When a (0001) slab of NbZn3Ga3 (R-3m, no. 166) is calculated with r2SCAN, the surface energy is 1.07 J m⁻². We ran r2SCAN+rVV10 on a (001) slab of KGaSb4 (Pnma, no. 62) and found that its surface energy is 0.54 J m⁻². We ran r2SCAN on the (010) surface of Ba3CuGa2 (C2/c) and found that its surface energy is 0.38 J m⁻². When the (210) surface of LiBaSb (Pnma) is calculated with r2SCAN, the surface energy is 0.54 J m⁻². When a (110) slab of quadruple perovskite SrCu3Ru4O12 is calculated with r2SCAN, the surface energy is 1.48 J m⁻². When a (110) slab of BiScO4 (P2/c, no. 13) is calculated with r2SCAN, the surface energy is 1.03 J m⁻². We ran r2SCAN+rVV10 on a (011) slab of Sc2BiTe (Pbcm, no. 57) and found that its surface energy is 0.96 J m⁻². We ran r2SCAN+rVV10 on the (013) surface of ZrSnO3 (Amm2) and found that its surface energy is 1.18 J m⁻². When a (331) slab of MnPt7 (Fm-3m, no. 225) is calculated with r2SCAN, the surface energy is 1.99 J m⁻². When a (112) slab of CuAu-type InGaP2 is calculated with r2SCAN, the surface energy is 0.77 J m⁻². We ran r2SCAN+rVV10 on a (010) slab of InIrO4 (P2/c, no. 13) and found that its surface energy is 1.46 J m⁻². When a (100) slab of Ca4Ni2CuC5 (C2/m, no. 12) (no spin) is calculated with r2SCAN, the surface energy is 1.03 J m⁻². We ran r2SCAN+rVV10 on a (121) slab of Cd4MnTe5 (I-4, no. 82) and found that its surface energy is 0.51 J m⁻². We ran r2SCAN on a (011) slab of Tb2Ir2Cu (Immm, no. 71) and found that its surface energy is 1.56 J m⁻². We ran r2SCAN+rVV10 on the (113) surface of ZrTiPd (Amm2) and found that its surface energy is 2.06 J m⁻². When the (20-21) surface of YHgIn (P-62m) is calculated with r2SCAN, the surface energy is 0.96 J m⁻².